{"compound": "near-interface oxygen vacancy in a-Al2O3/a-InGaZn4O7", "system": "3.0 Å into the amorphous Al2O3 from interface 1, at a site bonded to 3 Al", "method": "TASK", "remark": "one site in one model; shallow levels aren't counted; the defect moves or rebonds away from this site; a lower structure may be missing", "charge state stable throughout the band gap of amorphous InGaZn4O7 [e]": 2}